First-principles data

compound & symmetry & case & method & remark & result \\
\hline
detachment of a ligand from Rh(acac)3* to form Rh(acac)2* and acac* on the (100) facet of rhodium & - & acac: acetylacetonate & harmonic transition-state theory on r2SCAN+rVV10//rev-vdW-DF2 & the same calculation in rev-vdW-DF2 missed its lab check on barriers; DFT didn't follow the whole path & log10(k1/s⁻¹), forward step, T = 200 °C 6.5; log10(k1/s⁻¹), forward step, T = 300 °C 7.6; log10(k1/s⁻¹), forward step, T = 400 °C 8.4; log10 kb (s⁻¹ per site, unit coverages) at 300 °C -10.6; log10 of the reactive sticking probability at 300 °C 0.0 \\
AlAs:Zn (F-43m, N_Zn = 6.8×10²⁰ cm⁻³, 3.12% of Al sites) & - & neutral dopants arranged periodically, fixed undoped r2SCAN cell, without spin-orbit interaction & TASK on r2SCAN geometries & the same calculation in HSE06 missed its lab check & optical m* (undoped host, RBA, same hole density p) 0.554 m_0; rigid-band unscreened plasma energy of the pristine host at equal hole density 1.30 eV \\
2H-aluminum nitride & - & Y-Hf pair (YAl–HfAl), charge -1, spin 1, about Cs symmetry, nucleus: Al with 4 N at 1.82 to 1.90 Å, 5.47 Å from the atom with the most spin, mean of 2 alike & PBEsol on HSE06 geometries & the isotropic part lacks core polarization & isotropic hyperfine parameter a for ²⁷Al 16.1 MHz; b(²⁷Al) = (A∥ − A_iso)/2 0.64 MHz \\
Mo substituting for W in an isolated 2H-WS2 monolayer biaxially stretched by 4% & - & - & rev-vdW-DF2 & a lower bound, as the guest's own compounds aren't counted; not checked against measurements & ΔEf, neutral charge state, W-rich, Mo supplied by bcc Mo -0.22 eV; ΔEf, neutral charge state, S-rich, Mo supplied by bcc Mo -2.56 eV \\
(Li, Hf) co-doped layered hexagonal AlN with 8.33% Li and 16.7% Hf on the cation sites, layers held flat & - & σ = 0, single SQS configuration, Al36Hf8Li4N48 & r2SCAN+rVV10 & - & mean atomic charge of Al from Bader analysis 2.52 e; mean atomic charge of Hf from Bader analysis 2.35 e; mean atomic charge of Li from Bader analysis 0.88 e; mean atomic charge of N from Bader analysis -2.35 e \\
silicon dangling bond with two O back-bonds and one Si back-bond near the SiO2/Si(001) interface (model no. 2) & - & 0.9 Å into the amorphous SiO2 from interface 1, total charge 0, reaction: Si-Cl + H2O → Si-OH + HCl & r2SCAN + transition-state theory with a kT/h prefactor & one path at one site in one model; not checked against measurements & log10 of the ZPE-corrected forward rate constant in s⁻¹ at 125 °C -4.6; log10 of the ZPE-corrected forward rate constant in s⁻¹ at 400 °C 2.8; log10 kr (s⁻¹, ZPE-corrected, T = 125 °C) -8.7; log10 kr (s⁻¹, ZPE-corrected, T = 400 °C) 0.4 \\
one Br atom on freestanding h-BN monolayer with a V_B defect having its 3 rim sites occupied by substitutional O & - & - & r2SCAN+rVV10 & bonds of the sheet break open; the atom probably desorbs more easily than it passes & ZPVE correction to the penetration barrier from the adsorption site 0.02 eV \\
zb-GaN:Li,Nb with Li on 16.7% and Nb on 16.7% of cation sites & - & σ = 0, single SQS configuration, Ga32Li8Nb8N48 & HSE06 on r2SCAN+rVV10 geometries & this method missed its lab check & calculated band gap Eg (counting any defect levels) 1.73 eV \\
amorphous oxide of In and Zn in the atomic ratio 5:1 & - & O atom (bonded to 3 In and 1 Zn; to 4 In without the defect; 3.36 Å from the defect) at interstitial H (charge -1; as a hydroxyl; nearest metals In at 2.6 Å, In at 2.7 Å, In at 2.7 Å, In at 3.0 Å and In at 3.1 Å) & r²SCAN & such values missed their lab check; a learned potential made the glass; it may ionize in a larger cell; metals trap two of the electrons, and in HSE06 such forms are almost never as stable as charge +1; includes a lasting rearrangement of the glass & ¹⁷O quadrupolar coupling constant C_Q -1.73 MHz; quadrupolar asymmetry parameter ηQ 0.59 \\
h-BN & P63/mmc & Mg on B's site next to N on B's site, at the measured lattice, charge 0, spin 1/2, about C1 symmetry & r2SCAN on HSE06 geometries & - & sum of B atomic spin populations 0.13 electrons; sum of Mg atomic spin populations 0.01 electrons; sum of N atomic spin populations 0.86 electrons \\
a Ga vacancy near the interface of SiO2 on GaN(1-100) & - & 3.4 Å into the GaN from interface 2, at a site bonded to 4 N & TASK & one site in one model; the defect moves or rebonds away from this site; a broken-symmetry spin state; the same calculation in HSE06 missed its lab check & defect effective U parameter centered on charge state +2 -1.59 eV; defect effective U parameter centered on charge state +1 0.36 eV \\
am-Ta2O5 with a surface OH concentration of 4.7 per nm² & - & surface Ta atom (bonded to 5 O, and to Cl of the adsorbate; 1.9 Å below the adsorbate-free surface's top heavy atom) beside intact adsorbed HfCl4, surface concentration Γ = 0.79 nm⁻² & r2SCAN+rVV10 & one small patch, and a learned potential made the glass; the surface is metastable, as it has a lower form & smallest bond length d(Ta–O) 1.87 Å; length of the longest tantalum–oxygen bond 2.12 Å; surface–adsorbate Ta–Cl bond length 2.62 Å \\
amorphous SiO2 with 4.1 F per nm² & - & etch step (*O)SiF3 + Cl2(g) → *OCl + SiClF3(g) (Cl2 breaking the last Si-O back bond; once the site has reacted with 2 HF), at a site where one Si atom starts bonded to F at 1.56, F at 1.57, F at 1.57, O at 1.60 Å, 1.45 nm² cell & rev-vdW-DF2//r2SCAN+rVV10 & not checked against measurements; one patch of a glass that a learned potential made; one site of one small amorphous model; the surface is metastable, as it has a lower form & pre-reaction adsorption energy, negative for a bound state -0.17 eV; reaction energy at infinite separation of both reactants and products 1.64 eV; E_rxn at the best site found, isolated reactants to isolated products 1.27 eV; energy change from the separated reactants to the products as adsorbed, desorption not included 1.44 eV \\
4H-SiC & P63mc & P on Si's site next to Sc on Si's site, 4H polytype, charge +1, spin 1/2, on the quasi-cubic site of Si and the quasi-cubic site of Si, about C1 symmetry, nucleus: C with 4 Si at 1.87 to 1.90 Å, 2.81 Å from the atom with the most spin & r2SCAN on HSE06 geometries & - & net spin within the atom's Voronoi cell 0.064 electrons \\
initially clean Cu(110) with 16.7 N atoms added per nm² & - & recoil ejection of N from the surface, outward normal impulse on the nitrogen atom, bound to the surface via 4 copper neighbors and recessed 0.05 Å from the highest atom, 0.72 nm² simulation cell at 0 K & r2SCAN+rVV10 on r2SCAN geometries & the same calculation in r2SCAN missed its lab check on differences between elements' cohesive energies & unrelaxed binding energy of N (cost of removal as a neutral atom, all atoms fixed) 5.73 eV \\
an α-In2Se3-type monolayer of AlInS2Se (S-Al-Se-In-S from the bottom) & - & the polar form is the one with its fourfold metal below, in a form with sixfold metals and the middle anion off-centre, on its own relaxed lattice & r2SCAN+rVV10 & not checked against measurements & energy relative to the polar phase 43.27 meV per 5-atom cell \\
TaSi2 (tantalum disilicide) & #180 & C diffusing interstitially & r²SCAN & not checked against measurements & activation barrier for 3D migration neglecting zero-point vibrational energy 0.82 eV; ZPE-corrected migration barrier for 3D diffusion 0.77 eV \\
an extra Ag atom in porous organosilicate glass (SiCOH) with two methyl groups to three Si & - & mean over cells' lowest sites & PBEsol on r2SCAN geometries & not checked against measurements; the glass is a bond-switching model; inside a band & ε(2+/+) − Ev -0.86 eV \\
Ir(111) with no preadsorbed species & - & band of the bend of IrH bonded to 9 Ir (the higher in wavenumber of 2 such; one mode per cell) at the reacting site before the step Me* + H* → CH4 (earlier: CH4 dissociates at a bond to H), cell covering 1.0 square nanometres & r2SCAN+rVV10 & not checked against measurements & IR band intensity per simulation cell (electric field along the surface normal) 0.1 km/mol \\
bare tetragonal W2N(001), of the β-Mo2N type & - & ordered monolayer of the thiol C4H10S (R-SH → RS* + ½ H2, R = butyl), 2-molecule cell, 3.64 molecules/nm² & BEEF-vdW on rev-vdW-DF2 geometries & not checked against measurements; the uncoated surface has a lower, rebuilt form & average reaction energy per adsorbate (uncoated surface and gas as reference, negative = favourable) -2.15 eV \\
β-Si3N4(0001) with 6.0 NH2 and 6.0 NH per nm² & - & reaction Si-N-H* + Ti(NMe2)4 → Si-N-Ti(NMe2)3* + HNMe2 (next cycle's ligand exchange; following N-H* + SiCl4 → N-SiCl3* + HCl and then N-SiCl3* + NH3 → N-SiCl2(NH2)* + HCl and then N-SiCl2(NH2)* + NH3 → N-SiCl(NH2)2* + HCl and then N-SiCl(NH2)2* + NH3 → N-Si(NH2)3* + HCl; the grafted Si is bonded to one NH of the surface), 1.50 nm² cell & rev-vdW-DF2//r2SCAN+rVV10 & r2SCAN+rVV10 missed its lab check on barriers; includes a rearrangement after desorption & largest energy rise from any state to any later state along the reaction coordinate, including product desorption 0.66 eV \\
organosilicate glass (SiCOH) with 25% of its bridges as Si-CH2-Si (Si32C16O48H32 model) & - & reaction Si-O + CH3OH → Si-OCH3 + H-O of one molecule with one Si-O bond, transition state of the reaction at one 1.63 Å bond chosen for a low-energy saddle point, where the Si under attack has 4 O neighbours and the leaving O has 2 Si, its other bond lying at 134° to this one & r2SCAN+rVV10 & the glass is a bond-switching model & Bader charge on the attacked Si atom 3.25 e; Bader charge of the leaving oxygen -1.54 e; partial charge (Bader) on the molecule's O -1.33 e; QTAIM charge of the transferred H atom 0.66 e \\
pristine (0001) facet of hexagonal-phase La2O3 & - & reacted HBr (split into Br (on La) and H (on O)), surface concentration Γ = 0.83 nm⁻² & r2SCAN on r2SCAN+rVV10 geometries & other products may be lower & vacuum level with the adsorbate relative to that of the adsorbate-free surface 0.55 eV \\
the transition state of the gas-phase addition Nb((CH3)3CN)(N(CH3)2)3 + BCl3 → Nb(BCl2NC(CH3)3)(N(CH3)2)3Cl & - & singlet path, step 1 of 2 & ωB97X-D3(BJ) & - & length of the B–Cl bond that is cleaved in the reaction 1.76 Å; B-Cl MBO (bond broken on reaction) 1.19; Nb–Cl distance (bond formed in the reaction) 3.26 Å; Nb-Cl MBO (bond formed on reaction) 0.16; B–N distance (bond formed in the reaction) 2.65 Å; B-N MBO (bond formed on reaction) 0.11 \\